DFT results

formula & symmetry & theory & calculated bandgap energy [eV] \\
\hline
ZnAlSbTe & Pmm2 & DFT-HSE06 & 1.34 \\
Ca₃Nb₆O₁₁ & P3̄m1 & DD-RSH-CAM with spin-orbit coupling & 1.72 \\
Zr3Co3Tl & Cmcm & DFT-r2SCAN & 0.00 \\
Cu₃PSe₂S₂ & C2 & DFT-HSE06 & 1.48 \\